Computed values

According to DFT (PBEsol), intermetallic Ru2RhPt (P3m1) has an average volume per atom of 13.8 Å³/atom.

According to PET-OMat-S (machine-learned potential), Hf3ZrN4 (hafnium zirconium nitride) (C2/m) (uniaxially strained by +3% along [010]) has an average volume per atom of 11.9 Å³/atom.